Simulation summary

| compound | space group | system | method | result |
|---|---|---|---|---|
| 4H-silicon carbide | - | (Vac_{Si} + Hᵢ) complex, 4H polytype, charge state -2, C1 symmetry, close to Cs | PBEsol at r²SCAN's lattice | hydrogen–carbon bond distance in the defect center 1.117 angstrom |
| zinc-blende indium phosphide | F4̄3m, #216 | (C_{P} + Hᵢ) complex, charge state 0, C_3v symmetry | r²SCAN | H-C bond distance at the defect in the 64-site cell with one k-point 1.110 angstrom; net μ_spin 0 Bohr magnetons |
| c-indium oxide | - | (C_{O} + Hᵢ) complex, C1-symmetric defect with net charge -1 | RPBE at r²SCAN's lattice | hydrogen–carbon bond distance in the defect center 1.099 angstrom |